Calculated properties

Calculations on CH$_{3}$O on Rh(111) with optB88-vdW//rev-vdW-DF2 (remark: the same calculation in rev-vdW-DF2 missed its lab check) yield an E$_{form}$ (ref. CH$_{4}$(g), H$_{2}$O(g), H$_{2}$(g)) of 0.76 eV.
With rev-vdW-DF2, we obtain for the O adatom on Co/Si-terminated CoSi(100) at an initial Si adatom coverage of 13.7 nm⁻² (slab area 1.17 × 10⁻¹⁴ cm² per cell) (remark: this method missed its lab check on clean surfaces) an E$_{f}$ (vs. H$_{2}$O(g), H$_{2}$(g)) of -1.50 eV and a change in adsorbate binding energy from the clean surface (positive = weakened, negative = strengthened) of -1.05 eV.
With r2SCAN, we obtain for an O vacancy near the interface of Al2O3 on Si(001) (2.8 Å into the amorphous Al2O3 from interface 1, the upper (001) face of Si against Al2O3, at a site bonded to 3 Al, Fermi level at the VBM of Si, against O2 molecules) (remark: one site in one model; not checked against measurements) a defect formation energy E$_{f}$ for q = 0 of 6.78 eV.
With r²SCAN+rVV10//rev-vdW-DF2, we obtain for adsorbed CH$_{3}$CH(CH$_{3}$)NH on Al/Ni-terminated NiAl(110) (remark: the same calculation in rev-vdW-DF2 missed its lab check) an E$_{form}$ (ref. CH$_{4}$(g), NH$_{3}$(g), H$_{2}$(g)) of 1.56 eV.
Calculations on Si-terminated TiSi(210) (lattice constants b < c < a) with adsorbed SiH$_{3}$SiHSiH$_{3}$ with RPBE//rev-vdW-DF2 (remark: the same calculation in rev-vdW-DF2 missed its lab check) yield an E$_{f}$ (vs. SiH$_{4}$(g), H$_{2}$(g)) of -0.72 eV.
With RPBE//rev-vdW-DF2, we obtain for CH$_{3}$CH$_{2}$CH adsorbate on TaSi$_{2}$(10$\bar{1}$2), Si-terminated (remark: the same calculation in rev-vdW-DF2 missed its lab check) an E$_{f}$ (vs. CH$_{4}$(g), H$_{2}$(g)) of 2.76 eV.
With HSE06 (relaxed in HSE06), we obtain for a substitutional fluorine impurity (F_O) in amorphous InGaZnO$_{4}$ prepared by melt quenching at 3 K/ps (O site, original bond lengths Zn–O 2.02 Å, In–O 2.07 Å, Zn–O 2.10 Å, In–O 2.12 Å, E$_{F}$ at the CBM, referenced to ½F$_{2}$ and ½O$_{2}$) (remark: a learned potential made the glass; not checked against measurements; one site in one model) an E^f (q = +1) of -0.91 eV.
Calculations on Al(CH3CH(CH2)CH3)Cl adsorbed on Al-terminated γ-TiAl(110) with r²SCAN+rVV10//rev-vdW-DF2 (remark: the same calculation in rev-vdW-DF2 missed its lab check; the slab's lower magnetic state isn't used) yield a formation energy (reference phases: Al(s), CH$_{4}$(g), HCl(g), H$_{2}$(g)) of 0.23 eV.